Computed values

GGA-PBEsol run on intermetallic VPd [P4/nmm, no. 129], on the lattice of TaPd finished: density of states N(E) averaged over approximately EF ± 0.2 eV = 1.170 states/eV per atom, Drude ħω_p (rms average over x, y and z) = 4.260 eV, unscreened plasma energy in the basal plane = 4.769 eV, c-axis unscreened plasma energy = 2.989 eV, direction-averaged resistivity scaling figure of merit (ρ0λ) = 9.832 10⁻¹⁶ Ω m², ρ0λ within the basal plane = 7.764 10⁻¹⁶ Ω m²